Simulation summary

When Co$_2$(OH)$_3$Cl in C2/m, no. 12 is calculated with r²SCAN+U, the closest O–H contact distance is 0.97 Å, the closest Co–O contact distance is 2.05 Å and the closest H–Cl contact distance is 2.30 Å. We ran r²SCAN+rVV10 on Fe2Ga2S5 in P-3m1 and found that its closest Ga–S contact distance is 2.20 Å and its closest Fe–S contact distance is 2.43 Å. We ran DFT (r2SCAN) on Ba$_3$AgSbO$_6$ in R$\bar{3}$c, no. 167 and found that its closest Sb–O contact distance is 2.02 Å, its closest Ag–O contact distance is 2.52 Å and its closest Ba–O contact distance is 2.70 Å. We ran r²SCAN+rVV10 on Ba$_3$V$_2$S$_8$ (barium vanadium sulfide) in R$\bar{3}$m, no. 166 and found that its closest V–S contact distance is 2.13 Å and its closest Ba–S contact distance is 3.06 Å. When Mg3CdO4 in Cmmm is calculated with DFT (r2SCAN), the closest Mg–O contact distance is 2.09 Å and the closest Cd–O contact distance is 2.27 Å. We ran DFT (r2SCAN) on LiPdGaF$_6$ (lithium palladium gallium fluoride) in P$\bar{3}$1c, no. 163 and found that its closest Ga–F contact distance is 1.89 Å, its closest Li–F contact distance is 1.99 Å and its closest Pd–F contact distance is 2.19 Å. We ran DFT (r2SCAN) on Ca$_3$AlAs$_3$ (calcium aluminum arsenide) in Pnma, no. 62 and found that its closest Al–As contact distance is 2.50 Å and its closest Ca–As contact distance is 2.91 Å. When InSbSe2 in R-3m is calculated with r²SCAN+rVV10, the closest Sb–Se contact distance is 2.92 Å and the closest In–Se contact distance is 3.06 Å. When K$_4$SrU$_3$O$_{12}$ (potassium strontium uranium oxide) in Im$\bar{3}$m, no. 229 is calculated with DFT (r2SCAN), the closest U–O contact distance is 1.93 Å, the closest Sr–O contact distance is 2.42 Å and the closest K–O contact distance is 3.08 Å. We ran DFT (r2SCAN) on CuHfF$_6$ (copper hafnium fluoride) in C2/m, no. 12 and found that its closest Cu–F contact distance is 1.91 Å and its closest Hf–F contact distance is 1.98 Å. When MnRhTiSe$_4$ (manganese rhodium titanium selenide) in Cm, no. 8 is calculated with DFT (r2SCAN), the closest Ti–Se contact distance is 2.42 Å, the closest Rh–Se contact distance is 2.50 Å and the closest Mn–Se contact distance is 2.60 Å. We ran r²SCAN+U on Na$_4$FeO$_4$ (sodium iron oxide) in P$\bar{1}$, no. 2 and found that its closest Fe–O contact distance is 1.79 Å and its closest Na–O contact distance is 2.28 Å.